Calculated properties

Task: estimate the r²SCAN + spin-orbit coupling result for orthorhombic LiAcTh2N4 [No. 63].
Answer: spin splitting of the valence band 0.00 meV, valence-band linear Rashba/Dresselhaus spin-splitting coefficient 0.00 eV Å, spin-splitting energy ΔE (CB) 0.00 meV and conduction-band spin-splitting coefficient α 0.00 eV Å

Task: estimate the r²SCAN result for tetragonal Ca2Au3Zn5 [No. 115].
Answer: 5d orbital population per Au atom (occupied states) 9.8, Au 5d-band center vs. EF (occupied states) -4.83 eV, 3d orbital population per Zn atom (occupied states) 10 and Zn 3d-band center vs. EF (occupied states) -7.50 eV